Simulation summary

Ho2Mg3Ni2 [Cmmm] by DFT (r2SCAN) -> B<sub>0</sub> 56 GPa
Ba<sub>2</sub>OTe [P4/nmm] by HSEsol, of the electrons alone, at long wavelengths -> double refraction 0.177, refractive index n 2.088
InGaO<sub>3</sub> II, temperature: 300, grain: 20, mass of: In, mass: 45.0 by Boltzmann equation in r2SCAN, with In's mass set to 45 -> directionally averaged κ<sub>L</sub> at room temperature from the r2SCAN phonon BTE with one element's mass altered 24.96 W m⁻¹ K⁻¹, phonon thermal conductivity κ<sub>ph</sub> in the highest-κ direction at room temperature, from the Boltzmann equation with r2SCAN and a modified mass for one element 26.37 W m⁻¹ K⁻¹, lattice thermal conductivity along the least conductive direction at room temperature (BTE, r2SCAN, one element's atomic mass modified) 22.13 W m⁻¹ K⁻¹, ratio of maximum to minimum directional lattice thermal conductivity at room temperature from the Boltzmann transport equation with r2SCAN and an altered atomic mass for one element 1.19, direction-averaged κ<sub>L</sub> at room temperature without isotope scattering (r2SCAN phonon BTE, modified atomic mass for one element) 25.14 W m⁻¹ K⁻¹, average phonon linewidth-to-frequency ratio at room temperature from the r2SCAN Boltzmann transport equation with the mass of one element modified 1.40 %
NdBrF<sub>2</sub> [R-3m] by G0W0@r2SCAN (remark: 4f levels left out) -> computed E<sub>g</sub>^dir (G0W0, no excitonic effects) 8.12 eV
SrCo<sub>2</sub>In<sub>9</sub> [P6/mmm] by DFT (PBEsol) -> magnetization M 0.00 Bohr magnetons per atom
chalcopyrite silver gallium telluride by G0W0@r2SCAN, with spin-orbit coupling where it matters, at 300 K -> G0W0 hole density-of-states effective mass 0.34 m_0
marcasite-type osmium ditelluride by Boltzmann equation in r2SCAN -> coherence fraction κ<sub>C</sub>/(κ<sub>P</sub> + κ<sub>C</sub>) at room temperature from r2SCAN BTE calculations 0.11 %, r2SCAN Boltzmann-transport lattice thermal conductivity anisotropy (highest/lowest direction) at room temperature 1.59, lattice contribution to the thermal conductivity along the least conducting axis at room temperature, calculated by solving the BTE with the r²SCAN functional 24.49 W m⁻¹ K⁻¹, mean relative phonon linewidth at room temperature (r2SCAN) 0.2 %, average κ<sub>L</sub> (r2SCAN, 300 K) 29.98 W m⁻¹ K⁻¹
Sc<sub>3</sub>SbSe<sub>2</sub> [C2/c], wavelength: 633, thickness: 10 by DFT (PBEsol) -> volume-normalized absorption cross-section of a small spherical particle in water, averaged over λ = 400–700 nm 16.4 μm² per μm³, volume-normalized absorption cross-section of a small spherical particle in water, averaged over λ = 700–1350 nm 12.9 μm² per μm³, mean imaginary relative permittivity ε″ due to interband transitions in the 800–2500 nm range 9.5